compound	space group	system	functional	result
Al3P2As	P3m1	strained +3.38% in shear between [11-20] and [1-100]	PET-OMat-S (machine-learned potential)	strain energy 3.819 meV atom⁻¹; tangential stress 1.633 GPa
SnSi5Ge6	C2	+3% [010] uniaxial strain, lateral dimensions fixed	SevenNet-l3i5 (machine-learned potential)	strain energy 6.741 meV atom⁻¹; stress along the uniaxial loading direction (positive for tension) 3.073 GPa